## Al(iPr-amd)(CH3)* → Al(CH3)* + iPr-amd* on the Al-terminated Ni2Al3(10-11) surface, iPr-amd: N,N'-diisopropylacetamidinate
rev-vdW-DF2 results
remark: this method missed its lab check; DFT didn't follow the whole path
transition-state energy relative to the adsorbed reactant: 1.33 eV

## the reaction SiHCl3* → SiHCl2* + Cl* on Co/Si-terminated CoSi(100) precovered with 2.6 acac per nm², 1.56 nm² cell, acac: acetylacetonate
rev-vdW-DF2 results
remark: this method missed its lab check on clean surfaces' barriers; a lower path may have been missed; DFT didn't follow the whole path
transition-state energy relative to the adsorbed reactant: 1.12 eV
transition-state energy relative to the separately adsorbed products: 1.82 eV
TS energy vs. gas-phase reactant: 0.59 eV